Simulation summary

DFT (LDA) run on KBaSb (space group F-43m), (110) surface, 17.3 Å film finished: electron affinity = 2.52 eV